Calculated properties

1. MnRuOBr₄ (space group P2/m, no. 10): r2SCAN+U+rVV10 computed band gap 0.86 eV
2. Ca₃Pb₄Hg₃S₁₀ (space group Pm, no. 6): DFT-r2SCAN net magnetic moment 0.00 μB/atom
3. Gd₄OsO₄ (space group I4/m, no. 87): a learned potential, on a structure that the potential relaxed and DFT didn't volume by a learned potential, on a structure that it relaxed and DFT didn't 17.61 Å³ per atom, formation energy by a learned potential, on a structure that it relaxed and DFT didn't -2.702 eV per atom, energy above rivals by a learned potential, on a structure that it relaxed and DFT didn't 170 meV per atom
4. BaBi₂O₄ (space group C2/m, no. 12): DFT-r2SCAN volume 17.2 Å³/atom